The 14 O atoms (those within 4 Å of the defect) at an O vacancy holding one H (charge -1; as H on metal; the missing O was bonded to 2 Ga and 1 Zn; nearest metals Ga at 1.4 Å, Ga at 2.1 Å, Zn at 2.6 Å, Ga at 2.9 Å and Ga at 3.1 Å) in amorphous In-Ga-Zn-O (In:Ga:Zn = 1:2:1) was studied in r2SCAN (remark: not checked against measurements; a learned potential made the glass; it may ionize in a larger cell; metals trap two of the electrons, and in HSE06 such forms are almost never as stable as charge +1; without the cell's charged background, about 0.2 eV higher per unit of positive charge), where its mean initial-state ΔE_B(O 1s) relative to the same atoms with no defect equals -0.19 eV.